DFT results

SrLa2S2F4 (space group I4/mmm) by evGW@r²SCAN -> calculated minimum direct band gap 4.397 eV
Pt₃Au₆ZnHg₂ (space group Cmm2), +1% biaxial strain in the (100) plane by r²SCAN -> DOS within ~0.4 eV of E_F 0.303 states/eV per atom, energy difference ΔE with respect to the unstrained lattice 0.890 meV atom⁻¹, average in-plane stress (tensile positive) 0.878 GPa
CaLa₂Zn (space group P4/mmm) by r²SCAN -> DOS within ~0.2 eV of E_F 1.075 states/eV per atom, Drude plasma energy ħω_p averaged over directions 2.891 eV, intraband plasma frequency ω_p (E ∥ ab) 2.901 eV, c-axis Drude plasma frequency 2.870 eV, ⟨ρλ⟩ (orientational average) 20.72 10⁻¹⁶ Ω m², in-plane ρλ product 21.18 10⁻¹⁶ Ω m²
CuZn2GaTe4 (space group I-42m), -0.8% biaxial strain in the (100) plane by MACE-MPA-0 (machine-learned potential) -> average volume per atom 29.0 Å^3/atom